DFT results

Q: What does r²SCAN+rVV10 give for the reaction O-H* + Ti(OiPr)4 → O-Ti(OiPr)3* + iPrOH (first ligand exchange) on monoclinic HfO2(-111) with hydroxyl coverages of 2.3 OH/nm² (terminal) and 2.3 OH/nm² (bridging) (periodic surface cell, 1.31 nm²)?
A: The length of the new Ti-O bond in the product is 1.77 Å.